Computed values

Formula & Functional & Al-Cl separation at the saddle point for the dissociating bond [angstrom] & Magnitude of the imaginary frequency at the transition state in the rigid-slab approximation [1/cm] & Q_ads^TS (Bader, net) [e] & ΔE_ZPE‡ for the forward reaction [eV] \\
\hline
adsorbed AlH(CH3)2Cl → adsorbed AlH(CH3)2 + adsorbed Cl on θ-CuAl2(101) with Al/Cu termination & rev-vdW-DF2 & 3.06 & 84 & -0.77 & 0.00 \\
dissociation of adsorbed Al(CH3)2Cl into Al(CH3)2* and Cl* on Al-terminated Ni2Al3(10-11) & rev-vdW-DF2 & 3.00 & 97 & -1.35 & -0.01 \\